| Formula | Case | Theory | Remark | Result |
|---|---|---|---|---|
| bare (110)-oriented molybdenum surface | surface Mo atom (bonded to 10 Mo, and to O of the adsorbate; 0.1 Å above the adsorbate-free surface's top heavy atom; one of 2 alike) beside the adsorbed product of the step OMe* → H2C=O* + H* (earlier: OMe is adsorbed alone), adsorbed at a surface density of 0.89 × 10¹⁴ per cm² | RPBE ΔSCF on r2SCAN+rVV10 geometries | the product may have lower forms | Mo 3d5/2 binding energy (referenced to the Fermi level, calibrated to one measured line) 227.82 eV; Mo 3d5/2 core-level shift with respect to the substrate line -0.07 eV |
| clean Si(100)-p(2×2) surface with asymmetric dimers | Mo atom (in Cl2MoO; bonded to O and 2 Cl, and to Si of the surface) of reacted MoOCl4 (split into Cl2MoO (on Si) and 2 × Cl (on Si)), adsorbed at a surface density of 0.85 × 10¹⁴ per cm² | PBEsol ΔSCF on r2SCAN+rVV10 geometries | its lab check passed, but had no case like this; its calibration, in a metal, may not carry over; other products may be lower; less sure, as electrons probably drifted into a level that the hole pulls down; less sure for a transition metal in a compound | Mo 3d5/2 core-electron binding energy (CEBE) from the adsorbate-free substrate's vacuum level on a scale anchored to one measured line 234.02 eV |
| (101)-oriented α-cristobalite SiO$_2$ with a single-silanol surface concentration of 4.9 × 10¹⁴ cm⁻² | Mo atom (in C3H7Cl3MoO; bonded to O and 3 Cl, and to 2 O of the surface) of the adsorbed product of the step O-MoCl4* + iPrOH → O-MoCl3(OiPr)* + HCl (earlier: MoCl5 binds at O-H and loses Cl as HCl), adsorbed at a surface density of 0.61 × 10¹⁴ per cm² | PBEsol ΔSCF on r2SCAN+rVV10 geometries | its lab check passed, but had no case like this; its calibration, in a metal, may not carry over; the product may have lower forms; about the mean of a spin-split line; functionals disagree widely; less sure for a transition metal in a compound | Mo 3d5/2 core-electron binding energy (CEBE) from the adsorbate-free substrate's vacuum level on a scale anchored to one measured line 237.50 eV |
| a-Al$_2$O$_3$ between two Mo(110) contacts (6.2 extra O/nm²) | Mo atom (bonded to 2 O at 2.06 to 2.23 Å and 7 Mo at 2.60 to 3.25 Å; 2.9 Å from the defect's centre; in the electrode's outer plane) at a Mo vacancy (0.3 Å outside the electrode's outer plane) in a stack | PBEsol ΔSCF on r2SCAN geometries | atoms' shifts narrowly missed their lab check; one small model of the interface; the stack has a lower, rebuilt form | Mo 3d5/2 binding energy relative to the Fermi level, calibrated to one measured line 228.16 eV; Mo 3d binding energy shift with respect to the average peak position within the electrode without the defect 0.04 eV; initial-state (IS) core-level shift ΔE$_{IS}$ of Mo 3d, with the mean binding energy inside the electrode of the defect-free system taken as zero 0.15 eV; contribution of final-state effects to the molybdenum 3d XPS shift from the mean peak position inside the electrode of the defect-free system -0.11 eV |